DFT results

r2SCAN with semicore states run on amorphous In-Ga-Zn-O (In:Ga:Zn = 2:1:3), O atom (bonded to 1 In, 1 Ga and 2 Zn at 1.89 to 2.18 Å), defect-free, quenched sample 4 (remark: such values missed their lab check; a learned potential made the glass) finished: ¹⁷O quadrupole coupling constant (C_Q) = -2.79 MHz
DFT (r2SCAN) run on amorphous In-Ga-Zn-O (In:Ga:Zn = 3:2:1), O atom (bonded to 1 In and 2 Ga; 3.11 Å from the defect) at interstitial H (charge -1; as H on metal; nearest metals Ga at 1.7 Å, Ga at 1.9 Å, Ga at 2.8 Å, Ga at 2.9 Å and In at 3.3 Å) (remark: such values missed their lab check; a learned potential made the glass; usually not the lowest form at this charge) finished: ¹⁷O quadrupole coupling constant (C_Q) = 5.57 MHz, η (EFG) = 0.59